## Na5Li4Ta3S12 (I-42m)
r²SCAN results
hydrostatic piezoelectric charge coefficient: 0.0 pC/N
largest shear piezoelectric strain constant: 66.8 pC/N
maximum thickness-shear electromechanical coupling coefficient k²: 16.6 %

## ZrBe₂H₂ (P-3m1)
r²SCAN results
electrical resistivity of a square nanowire 8 nm wide at 300 K (r2SCAN): 123.6 μΩ-cm

## LiYPtGe (F-43m)
r²SCAN results
net magnetic moment μ: 0.00 Bohr magnetons per atom

## CsSbO₂ (C2/c)
HSE results
remark: without LO-TO splitting
highest-frequency Γ mode without LO–TO splitting: 642 cm-1